| compound | space group | system | functional | E_f [eV per atom] |
|---|---|---|---|---|
| Tm2Ge(TeO6)(TeO3)2 | P1 | no spin | r2SCAN+rVV10 | -2.0 |